Simulation summary

- ordered GaTe0.625Se0.375 (space group Pm), ordered Pm structure with 47% unlike-atom pairs: HSE06+D3 (remark: doubtful: the cell may not be fully relaxed) calculated smallest direct gap 1.192 eV
- As2S2Se (space group R3m): DD-RSH-CAM calculated smallest direct gap 1.096 eV
- SrZrSeO6 (space group P312): HSE06 calculated smallest direct gap 3.967 eV
- CaY2ZrO6 (space group R3), strained +6.75% in shear between [0001] and [11-20]: B1WC calculated smallest direct gap 6.134 eV